Calculated properties

1. ordered Zr$_{0.25}$Ti$_{0.75}$N (Cmmm), +3% uniaxial strain along [100]: GGA-PBE V/N 10.5 Å^3/atom
2. TiWRu$_{2}$ (P4/mmm): GGA-PBEsol V/N 14.3 Å^3/atom
3. HfZrVNb$_{2}$N$_{5}$ (Imm2): SevenNet-l3i5 (machine-learned potential) V/N 11.0 Å^3/atom
4. MoRe$_{3}$ (P$\bar{6}$m2): GGA-PBEsol V/N 14.8 Å^3/atom
5. ordered Mo$_{0.25}$W$_{0.75}$Te$_{2}$ (Pm), -3.6% uniaxial strain along [100]: PBE+D3(BJ) (remark: doubtful: the cells may differ in a second way, such as a distortion that only some of them made, so their differences needn't come from the stated change) V/N 24.3 Å^3/atom
6. Co$_{2}$AlF$_{9}$ (C2): PBE+U V/N 13.4 Å^3/atom
7. GeSi$_{2}$ (P$\bar{3}$m1): GGA-PBEsol V/N 20.8 Å^3/atom
8. CsRbGe$_{2}$Cl$_{6}$ (Pm): PET-MAD-S 1.6 (machine-learned potential) V/N 33.0 Å^3/atom